Calculated properties

[LAK on r2SCAN geometries] amorphous InGaZnO4 (cooled at 3 K/ps), In atom (neighbours O at 2.05, 2.16, 2.19 and 2.37 Å; nearest metal Zn at 2.95 Å; 2.04 Å from the defect) at an O vacancy holding one H (charge 0; as H on metal; the missing O was bonded to 1 In, 1 Ga and 1 Zn; nearest metals Ga at 2.0 Å, In at 2.0 Å, Zn at 2.1 Å, Zn at 2.8 Å and Ga at 3.0 Å) (remark: a learned potential made the glass; it may ionize in a larger cell; this form is never the stable one in HSE06): N_s↑ − N_s↓ in the atom's PAW sphere = 0.048 electrons, p component of the local spin magnetization in the PAW sphere = 0.029 electrons, spin-up minus spin-down d occupation in the atom's PAW sphere = 0.005 electrons